Simulation summary

C14 Laves phase ScRe2, cell and coordinates from the r²SCAN meta-GGA by HSE06 + Boltzmann transport with a constant mean free path (remark: not checked against measurements) → orbital magnetoresistance with the field perpendicular to the current (three-axis average, field × mean free path = 100 T nm) 1.3 %, orbital magnetoresistance with the field perpendicular to the current (three-axis average, field × mean free path = 1000 T nm) 39 %, longitudinal orbital magnetoresistance Δρ/ρ at Bℓ = 100 T nm, averaged over three axes 0.45 %, longitudinal orbital magnetoresistance Δρ/ρ at Bℓ = 1000 T nm, averaged over three axes 9.4 %
cubic metallic silver in Fm-3m, cubic, substitutional Fe (FeAg) by DFT (PBEsol) → Fe defect site moment along the supercell's total magnetic moment 3.01 μB
H/Si(110), band of the Si-H stretch of SiH bonded to three Si (2 modes per cell) at the reacting site before the step H* + H* → H2(g) (at two bonded surface atoms (Si-H and Si-H)), 1.3 nm² surface cell by rev-vdW-DF2 → mean bond length ⟨r⟩ of the stretching bonds 1.508 angstrom
amorphous indium zinc oxide with an atomic In:Zn ratio of 1:2, In atom (bonded to 6 O; 3.33 Å from the defect) at an O vacancy holding two H (charge 0; as two H on metals; the missing O was bonded to 2 In and 2 Zn; nearest metals Zn at 1.9 Å, In at 2.1 Å, In at 2.2 Å, Zn at 3.0 Å and Zn at 3.3 Å) by HSE06 on r²SCAN geometries (remark: such values missed their lab check, which had only other elements; a learned potential made the glass) → C_Q(¹¹⁵In) 264 MHz
amorphous InGaZnO4 of low density (5.53 g/cm³), Zn atom (bonded to 4 O at 1.97 to 2.02 Å), defect-free, quenched sample 8 by DFT (r2SCAN) (remark: such values missed their lab check; a learned potential made the glass) → ⁶⁷Zn quadrupolar coupling constant C_Q -18.1 MHz, quadrupolar asymmetry 0.33
polar orthorhombic (Pca21) Hf0.5Zr0.5O2 with Y on 6.25% of the cation sites and compensating vacancies on 1.56% of the O sites, clamped to the polar phase's (001) plane at +2% biaxial strain, in its own lowest orientation, one quasi-random Hf15Zr15Y2O63 cell by DFT-LDA (remark: not checked against measurements) → film energy relative to the polar orthorhombic phase (Pca2_1) film -13.3 meV per formula unit
outward diffusion of O at the Rh(110) surface, 1.6 O atoms/nm², from its most stable site up to 2.15 Å deep to that on the surface by r²SCAN+rVV10 on rescaled rev-vdW-DF2 geometries → overall activation energy (no ZPE) 0.63 eV
baddeleyite-type hafnium(IV) oxide, Sr replacing Hf (SrHf), charge state -2 by DFT (r2SCAN) → q_Bader(Hf) averaged over 2 atoms 3.4 Å from the defect center 2.63 e, q_Bader(Hf) averaged over 4 atoms 3.5 Å from the defect center 2.64 e, net atomic charge from Bader analysis for one O atom 3.6 Å from the center of the defect -1.29 e, net atomic charge from Bader analysis for one O atom 4.6 Å from the center of the defect -1.35 e
the reaction Ru(C2H5)F4* + H* → RuF4* + C2H6* on Ru(0001) by r²SCAN+rVV10//rev-vdW-DF2 (remark: the same calculation in rev-vdW-DF2 missed its lab check; only an estimate, as no saddle converged) → E_act vs. separately adsorbed reactants 1.14 eV
vacancy-compensated Ca-doped Pca2₁ Hf0.5Zr0.5O2, Ca on 3.12% of cation sites and vacancies on 1.56% of O sites, εxx = εyy = -1% referred to the polar phase's (001) plane, this phase's own lowest-energy orientation, one SQS realization, Zr16Hf15CaO63 by DFT (PBEsol) (remark: not checked against measurements) → film energy relative to the polar orthorhombic phase (Pca2_1) film 0.0 meV per formula unit
α-Al2O3 in R-3c, Os on Al's site, net spin 2 μB at charge +1 and 1 μB at charge 0 by HSE06 + one-dimensional multiphonon theory (remark: from an extrapolated curve; other routes probably dominate; such values missed their lab check badly, and real capture can be far faster) → σp(T = 300 K) for direct multiphonon capture of a hole at a defect of charge 0 1.4e-24 cm², σp(T = 150 K) for direct multiphonon capture of a hole at a defect of charge 0 1e-24 cm², σp(T = 450 K) for direct multiphonon capture of a hole at a defect of charge 0 4.3e-24 cm², Cp (300 K, direct multiphonon capture, defect charge q = 0 before capture) 1.1e-17 cm³/s, thermal activation energy of σp near 300 K, hole capture by the defect in charge state 0 0.04 eV
diamond-cubic Ge in Fd-3m, Hg on Ge's site, net spin 2 μB at charge 0 and 1 μB at charge -1 by DFT (r2SCAN) (remark: the spin is unsure; less sure for a partly filled level; depends on the cell's size; a real capture probably passes through an excited state; the carrier changes its orbital on the way; such barriers missed their lab check, and real ones can be far lower) → Marcus activation energy for electron capture by the defect in charge state 0 1.04 eV, activation barrier for capture of a hole at charge -1, Marcus model 0.08 eV
borophosphosilicate glass with three B and two P to 14 Si (modelled as Si28B6P4O75), reaction B-O + H2O → B-OH + H-O of one molecule with one B-O bond, at one 1.37 Å bond picked for a low transition state, with the attacked B bonded to 3 O, and the leaving O to 1 B and 1 Si at an angle of 123° to the bond by PBE0-D3(BJ) on r²SCAN+rVV10 geometries (remark: the glass is a bond-switching model) → calculated band gap at Γ of the host cell before the molecule is added 7.63 eV, calculated zone-center band gap of the supercell with the intact molecule next to the reaction site 7.85 eV, calculated gamma-point energy gap of the simulation cell at the TS geometry 7.79 eV, calculated zone-centre energy gap of the cell at the product geometry 7.32 eV
C at the Σ5 (001) twist grain boundary in fcc Ir, most stable interstitial site, one solute atom per 0.74 nm² by DFT (r2SCAN) (remark: this method missed its lab check) → E_seg relative to an interstitial site in bulk Ir (negative if bound) -1.10 eV
interstitial H at the coincidence interface of Si-terminated CoSi2(111) with β-Si3N4(0001), one solute per 0.49 nm² of interface, lattice-matched at 4:1 surface cells with a 0° twist, mismatch strain of -1.2% and -1.2% taken up by Si3N4 by RPBE (remark: the same calculation in r2SCAN missed its lab check; an idealized interface, with no sites tried inside the Si3N4; the fracture surfaces are metastable) → Rice-Wang embrittlement energy per solute atom, signed negative for embrittlers and positive for cohesion enhancers, solute ending up on the CoSi2 fracture surface 0.01 eV
clean W(110), reaction Mo(PhEt)2 → C16H19Mo* + H* (by C-H scission; Mo(PhEt)2 = bis(ethylbenzene)molybdenum) at a full inhibitor layer of butanal (bound by butanal → C4H7O* + ½ H2; 4.0 per nm²), less one molecule per cell,, 1.48 nm² slab cell, gas phase at 10 Pa by transition-state theory on optB88-vdW//r²SCAN+rVV10 (remark: not checked against measurements; assumes that the H is carried off; with estimated vibrations) → log10 of net reaction events per site per second at 150 °C, disregarding competing reactions 4.2, log10 of net reaction events per site per second at 250 °C, disregarding competing reactions 4.0, log10 of net reaction events per site per second at 350 °C, disregarding competing reactions 3.3
Si-alloyed polar Pca2₁ HfO2 with Si on 3.12% of cation sites, zero external stress, one special quasi-random Hf31SiO64 cell, domain-wall-free switching with interchange of the spacer and polar layers by DFT (PBEsol) (remark: not checked against measurements) → energy of the switched state relative to the initial state, with the dopant sites unchanged 0.1 meV per formula unit, spontaneous polarization Ps (half the switched charge along c) 49.4 μC cm⁻²
rock-salt titanium(III) nitride, Cl replacing N (ClN) by DFT (r2SCAN) (remark: not checked against measurements) → relaxation volume ΔV_rel 11.9 Å3, strain derivative of the formation energy under tensile biaxial strain in the (001) plane -345 meV/%, formation energy change per unit tensile strain under [100] uniaxial stress -142 meV/%
amorphous sp²-bonded BN, one H2 molecule, at one cell's lowest site, centred 2.85 Å from the nearest atom of the undisturbed glass, closest contact H to B 2.69 Å by rev-vdW-DF2 on r²SCAN+rVV10 geometries (remark: not checked against measurements; the glass is a bond-switching model; for the intact gas, which may also react with the glass) → E(host + dissolved gas) − E(host) − E(free gas) -0.15 eV
bare Mo(110) following hydrogen adsorption, 1.2 × 10¹⁴ cm⁻² H added, reaction 1/2 H2(g) → H(surface), 0.84 nm² supercell by r²SCAN+rVV10 (remark: this method missed its lab check) → mean differential reaction energy over the range from zero to this coverage -0.80 eV
rhombohedral barium metatitanate, B replacing Ti (BTi), chemical potentials referenced to the elemental phases by rev-vdW-DF2 with HSE06 band edges (remark: not checked against measurements) → energy of defect formation with the Fermi level at the gap centre 4.41 eV, favoured charge state with the Fermi energy at the middle of the band gap -1 e
amorphous 1:1:2 indium-gallium-zinc oxide, O atom (neighbours Ga at 1.82 Å (which has 3 O), Zn at 1.96 Å (4 O), In at 2.02 Å (4 O); 2.8 Å from the defect) at an O vacancy holding one H (charge 0; as H on metal; the missing O was bonded to 2 Ga and 1 Zn; nearest metals Ga at 1.9 Å, Zn at 2.5 Å, Ga at 2.7 Å, Zn at 3.1 Å and Zn at 3.2 Å) by HSE06 on r²SCAN geometries (remark: not checked against measurements; a learned potential made the glass; this form is never the stable one in HSE06) → ¹⁷O a_iso -44.3 MHz, ¹⁷O hyperfine tensor eigenvalue closest to zero -34.2 MHz, ¹⁷O hyperfine principal value (intermediate in magnitude) -34.8 MHz, ¹⁷O hyperfine principal value (largest in magnitude) -63.9 MHz
dissociation of CH3NH* into CH2NH* and H* on N-terminated ε-TaN(10-11) by harmonic transition-state theory on optB88-vdW//rev-vdW-DF2 (remark: the same calculation in rev-vdW-DF2 missed its lab check on barriers) → log10 of the rate constant of the forward reaction in s⁻¹ at 200 °C 2.9, log10 of the rate constant of the forward reaction in s⁻¹ at 300 °C 4.5, log10 of the rate constant of the forward reaction in s⁻¹ at 400 °C 5.7, log10 of the reverse reaction rate per site in s⁻¹ at unit coverages and 300 °C -2.7
neutral Nb atom interacting with a neutral Ba atom in vacuum, lowest electronic state obtained, classical binary collision, repulsive part of the potential only, energy in the centre-of-mass frame by scalar-relativistic ωB97M-V (remark: not checked against measurements) → MTCS at 100 eV 5.64 Å², MTCS at 300 eV 3.58 Å², MTCS at 1000 eV 1.95 Å², MTCS at 3000 eV 1.05 Å²